Computed values

We ran DFT (PBE) on ordered AlP0.75As0.25 (P-4m2) (+0.75% biaxial strain in the (001) plane) (remark: doubtful) and found that its hole mass (harmonic mean over directions) is 0.316 m_e.

We ran DFT (PBEsol) on GeTi3O8 (C2/m) and found that its hole mass (harmonic mean over directions) is 2.038 m_e, its shear modulus (Hill average) is 115.9 GPa, its Young's modulus (Hill average) is 297.3 GPa, its Poisson's ratio (Hill average) is 0.283 and its longitudinal speed of sound in a polycrystal is 9.019 km/s.

We ran LAK on Sn2GeSi (P-4m2) (remark: doubtful: the gap is so narrow that the bands may be inverted) and found that its hole mass (harmonic mean over directions) is 0.040 m_e.

We ran DFT (r2SCAN) on KCuH2O2 (Pm) (remark: doubtful) and found that its hole mass (harmonic mean over directions) is 3.572 m_e.